First-principles data

We ran PBE on Nb2InC MAX phase [P63/mmc] and found that its volume is 16 Å³ per atom.